Calculated properties

r²SCAN+rVV10 predicts that LaCdAsO in P4/nmm has a density of 6.95 g/cc and a cohesive energy (E_coh) of 4.91 eV atom⁻¹.
r²SCAN+rVV10 predicts that Ag2CdSnTe3S in P1 has a density of 5.82 g/cc, an E_hull (compound itself excluded from the hull) of 48 meV/atom and a cohesive energy (E_coh) of 2.98 eV atom⁻¹.
r²SCAN+rVV10 gives anhydrite (CaSO4) in Cmcm a density of 3.02 g/cc, an E_hull (compound itself excluded from the hull) of -272 meV/atom and a cohesive energy (E_coh) of 5.23 eV atom⁻¹. Experimentally, it has a density of 3 g/cm³ (anhydrite, from specific gravity) and a cohesive energy of 2887.8 kJ/mol (298 K, enthalpy of atomisation at 298.15 K).
DFT (r2SCAN) predicts that magnesium ruthenium oxide (MgRuO4) in I41md, #109 has a density of 4.91 g/cc, an E_hull (compound itself excluded from the hull) of 76 meV/atom, a cohesive energy (E_coh) of 4.80 eV atom⁻¹ and a N(E_F) of 0.16 per eV per atom.
DFT (r2SCAN) gives La2Ti3O9 in C2/m a density of 5.37 g/cc, an E_hull (compound itself excluded from the hull) of 31 meV/atom and a cohesive energy (E_coh) of 6.94 eV atom⁻¹.
DFT (r2SCAN) gives CaFe2I8 in P-3m1 a density of 4.16 g/cc, an E_hull (compound itself excluded from the hull) of 22 meV/atom and a cohesive energy (E_coh) of 2.68 eV atom⁻¹.
DFT (r2SCAN) predicts that intermetallic Ti4Cu2In5 in I4/mmm, #139 has a density of 7.26 g/cc, an E_hull (compound itself excluded from the hull) of 140 meV/atom, a cohesive energy (E_coh) of 3.60 eV atom⁻¹ and a N(E_F) of 0.40 per eV per atom.
r²SCAN+rVV10 gives calcium indium oxide (Ca4In2O) in I41/amd, #141 a density of 4.09 g/cc, an E_hull (compound itself excluded from the hull) of 22 meV/atom, a cohesive energy (E_coh) of 3.72 eV atom⁻¹ and a N(E_F) of 0.13 per eV per atom.
r²SCAN+rVV10 predicts that KNd2NbO6 in C2/m has a density of 5.73 g/cc and an E_hull (compound itself excluded from the hull) of -28 meV/atom.
DFT (r2SCAN) gives barium scandium oxide (BaScO3) in Pm-3m, #221 a density of 5.25 g/cc, an E_hull (compound itself excluded from the hull) of 101 meV/atom, a cohesive energy (E_coh) of 5.96 eV atom⁻¹ and a N(E_F) of 0.69 per eV per atom.
DFT (r2SCAN) predicts that Ba4IrO6 in R-3c has a density of 7.25 g/cc, an E_hull (compound itself excluded from the hull) of -9 meV/atom and a cohesive energy (E_coh) of 5.32 eV atom⁻¹.
HSEsol predicts that Mg15SnTe8S8 in C2, #5 (NSP calculation) has a density of 3.33 g/cc.
DFT (r2SCAN) gives Zr4BN in P2/m a density of 6.14 g/cc, an E_hull (compound itself excluded from the hull) of 88 meV/atom, a cohesive energy (E_coh) of 6.49 eV atom⁻¹ and a N(E_F) of 0.55 per eV per atom.
r²SCAN+rVV10 predicts that Zr3Se3S in Cm, #8 has a density of 5.91 g/cc, an E_hull (compound itself excluded from the hull) of 94 meV/atom, a cohesive energy (E_coh) of 5.76 eV atom⁻¹ and a N(E_F) of 0.48 per eV per atom.
r²SCAN+rVV10 gives scandium indium oxide (Sc3InO) in Pm-3m, #221 a density of 5.11 g/cc, a cohesive energy (E_coh) of 5.28 eV atom⁻¹ and a N(E_F) of 0.635 per eV per atom.
DFT (r2SCAN) gives iron cobalt aluminum boride (Fe4CoAlB2) in I4/mcm, #140 a density of 6.78 g/cc, an E_hull (compound itself excluded from the hull) of 200 meV/atom, a cohesive energy (E_coh) of 5.04 eV atom⁻¹ and a N(E_F) of 0.66 per eV per atom.
DFT (r2SCAN) gives MgBeSi2As4 in I-4, #82 a density of 3.82 g/cc, an E_hull (compound itself excluded from the hull) of 46 meV/atom and a cohesive energy (E_coh) of 3.60 eV atom⁻¹.
rev-vdW-DF2 predicts that Zr8WMo15O64 in Cm has a density of 4.03 g/cc and an E_hull (compound itself excluded from the hull) of 17 meV/atom.
DFT (r2SCAN) gives R-phase bismuth ferrite a density of 8.36 g/cc, an E_hull (compound itself excluded from the hull) of 7 meV/atom and a cohesive energy (E_coh) of 4.55 eV atom⁻¹. In the lab, it shows a density of 8.33 g/cm³ (rhombohedral R3c, powder, X-ray density, XRD Rietveld).
hybrid DFT (HSE06) gives BaSrPrNbO6 in P-1, #2 a density of 5.98 g/cc and an E_hull (compound itself excluded from the hull) of 36 meV/atom.
r²SCAN+rVV10 gives lanthanum silver oxide (La4AgO7) in C2/m, #12 a density of 6.89 g/cc, an E_hull (compound itself excluded from the hull) of 12 meV/atom, a cohesive energy (E_coh) of 6.51 eV atom⁻¹ and a N(E_F) of 0.05 per eV per atom.
DFT (r2SCAN) predicts that monoclinic aluminum niobate in C2/m, #12 has a density of 4.31 g/cc, an E_hull (compound itself excluded from the hull) of 51 meV/atom and a cohesive energy (E_coh) of 6.60 eV atom⁻¹.
r²SCAN+rVV10 gives bromotrifluoromethane in P21/c, #14 a density of 2.95 g/cc, an E_hull (compound itself excluded from the hull) of 86 meV/atom and a cohesive energy (E_coh) of 3.81 eV atom⁻¹.
DFT (r2SCAN) predicts that NaNiAsO4 in R-3, #148 has a density of 3.94 g/cc, an E_hull (compound itself excluded from the hull) of -10 meV/atom and a cohesive energy (E_coh) of 4.40 eV atom⁻¹.
DFT (r2SCAN) predicts that tricadmium silicate in P4/nmm, #129 has a density of 6.35 g/cc, an E_hull (compound itself excluded from the hull) of 1 meV/atom and a cohesive energy (E_coh) of 4.34 eV atom⁻¹.
DFT (PBEsol) predicts that intermetallic BaLa2Ru in Pmmn, #59 has a density of 5.98 g/cc, an E_hull (compound itself excluded from the hull) of 40 meV/atom and a N(E_F) of 0.63 per eV per atom.
DFT (r2SCAN) predicts that Ga4SiC4 in P63mc has a density of 5.51 g/cc, an E_hull (compound itself excluded from the hull) of 411 meV/atom and a cohesive energy (E_coh) of 4.82 eV atom⁻¹.
DFT (r2SCAN) gives magnesium orthotellurate in R-3, #148 a density of 4.47 g/cc, an E_hull (compound itself excluded from the hull) of -49 meV/atom and a cohesive energy (E_coh) of 4.78 eV atom⁻¹. Measurements on Mg3TeO6 (R-3) find a density of 4.47 g/cm³ (rhombohedral Mg3TeO6 type, X-ray density).
DFT (r2SCAN) predicts that titanium gallium nitride (Ti3Ga2N) in P4132, #213 has a density of 6.18 g/cc, an E_hull (compound itself excluded from the hull) of 44 meV/atom, a cohesive energy (E_coh) of 5.10 eV atom⁻¹ and a N(E_F) of 0.62 per eV per atom.
DFT (r2SCAN) predicts that potassium manganese phosphide (K2MnP2) in Ibam, #72 has a density of 2.34 g/cc, an E_hull (compound itself excluded from the hull) of 123 meV/atom, a cohesive energy (E_coh) of 2.86 eV atom⁻¹ and a N(E_F) of 0.20 per eV per atom.
r²SCAN+U gives Ca3Fe2Zr2SiO12 in I41/acd, #142 a density of 4.19 g/cc and an E_hull (compound itself excluded from the hull) of -9 meV/atom.
r²SCAN+rVV10 predicts that lutetium bismuth telluride (LuBiTe3) in R3m, #160 has a density of 7.57 g/cc, an E_hull (compound itself excluded from the hull) of 23 meV/atom and a cohesive energy (E_coh) of 3.82 eV atom⁻¹.